Computed values

substitutional Re on the Ta site in amorphous Ru50Ta50, averaged over sites
functional: PBEsol on r2SCAN geometries
remark: not checked against measurements; a learned potential made the glass; only 1 site gave a value; sites were chosen for an easy hop of the host's atom
barrier to hop into a neighbouring Ta vacancy: 1.21 eV